Calculated properties

formula, symmetry, case, functional, remark, total spin population on the In atoms [electrons], total spin population on the Mo atoms [electrons], total spin population on the O atoms [electrons]
bixbyite indium sesquioxide, #206, "Mo_In–V_In, charge +1, spin 1/2, on the In site with 6 O at a mean 2.18 Å and the In site with 6 O at a mean 2.19 Å, about C1 symmetry", r2SCAN on HSE06 geometries, this charge is never the stable one, -0.02, 0.00, 1.02